We ran r2SCAN on FeAsP (P2₁/c, monoclinic) (temperature: 600 K) and found that its lattice thermal conductivity within one 100 nm grain (a) is 8.1 W/(m K), its lattice thermal conductivity within one 100 nm grain (b) is 11 W/(m K) and its lattice thermal conductivity within one 100 nm grain (c) is 10 W/(m K).
We ran HSE06+SOC on hole carriers in K₂PbCr₂O₈ (potassium lead chromium oxide) (R3̄m, rhombohedral) (remark: The holes are so heavy that they may hop rather than move in bands, which the calculation assumes) and found that its Seebeck coefficient at 600 K (doping 1e+18 per cm³) is 819 μV/K, its Seebeck coefficient at 600 K (doping 1e+19 per cm³) is 620 μV/K, its Seebeck coefficient at 600 K (doping 1e+20 per cm³) is 421 μV/K and its Seebeck coefficient at 600 K (doping 1e+21 per cm³) is 219 μV/K.